According to GGA-PBEsol, an isolated Mo adatom on Cu(111) with 25% W in the top layer (remark: functionals disagree on its spin; the added element's arrangement is assumed) has a d_min(adatom–Cu) at the saddle point of the lowest-energy hopping path of 2.28 Å, a perpendicular height at the transition state for the most favourable hop, referenced to the clean surface's highest atom of 1.45 Å, a Bader charge at the transition state of the lowest-barrier hop of 0.24 e and a magnitude of the Hirshfeld atomic spin population N↑ − N↓ of the adatom at the easiest hop's saddle point of 0.00 μB.
At the r2SCAN+rVV10 level, a single Cu adatom on Ta(110) with Cu in a quarter of its top layer (remark: the added element's arrangement is assumed) shows an adatom–Cu bond length (shortest) at the most stable site of 2.38 Å, a Δz from the clean surface's topmost atom, at the most stable binding site of 1.57 Å, a q_Bader at the most stable adsorption site of -0.40 e and an adatom local spin magnetic moment, magnitude, by Hirshfeld analysis at the energetically most favorable site of 0.00 μB.
According to RPBE, a single Mo atom adsorbed on a pseudomorphic Cu bilayer on Co(0001) (remark: the added element's arrangement is assumed) has an adatom–Cu bond length (shortest) at the most stable site of 2.56 Å, a Δz from the clean surface's topmost atom, at the most stable binding site of 2.06 Å, a q_Bader at the most stable adsorption site of 0.39 e and an adatom local spin magnetic moment, magnitude, by Hirshfeld analysis at the energetically most favorable site of 3.96 μB.
According to GGA-PBEsol, one Cu adatom on pseudomorphic 2 ML Cu/Rh(111) (remark: the added element's arrangement is assumed) has an adatom–Cu bond length (shortest) at the most stable site of 2.35 Å, a Δz from the clean surface's topmost atom, at the most stable binding site of 1.74 Å, a q_Bader at the most stable adsorption site of -0.02 e, an adatom local spin magnetic moment, magnitude, by Hirshfeld analysis at the energetically most favorable site of 0.00 μB and a hcp−fcc hollow-site energy difference of 0.017 eV.